crystal; space group; system; functional; WF [eV]
TaNb; P21/m; (100) facet, 8.4 Å thin film; DFT (PBEsol); 4.00
tantalum disilicide (TaSi2); -; (001)-oriented slab, film thickness ~8 Å; DFT (PBEsol); 4.19
CoPdNi; -; (11-20)-oriented slab, film thickness ~8 Å; DFT (PBEsol); 4.64
zirconium pentatelluride (ZrTe5); Cmcm; 2D form, N = 3 layers; PBE+D3(BJ); 4.36
BaSn5; -; (11-20)-oriented slab, film thickness ~8 Å; r2SCAN meta-GGA; 3.70
W2MoSi6; C222; (001) facet, 19.8 Å thin film; DFT (PBEsol); 4.35
merenskyite (palladium ditelluride); -; (10-10) facet, 10.6 Å thin film; DFT-LDA; 5.01
aluminum nitride (AlN); -; neutral N_Al center in a sheet, 32-atom supercell; DFT (PBE); 2.90